{"formula": "Y3InN2", "sg": "#194", "xc": "DFT (r2SCAN)", "lattice parameter a [Å]": 3.504, "c lattice constant [Å]": 21.38, "density ρ [g/cm3]": 5.983, "⟨dNN⟩ [Å]": 2.559}
{"formula": "V4MnRu", "sg": "#123", "xc": "DFT (r2SCAN)", "lattice parameter a [Å]": 2.925, "c lattice constant [Å]": 8.924, "density ρ [g/cm3]": 7.827, "⟨dNN⟩ [Å]": 2.536, "minimum distance from Ru to its nearest neighbors [Å]": 2.575, "largest Ru–ligand distance in the first coordination shell [Å]": 2.575}